Computed values

SrTaO2N (Ima2) | r²SCAN | Tr(ε_∞)/3: 6.77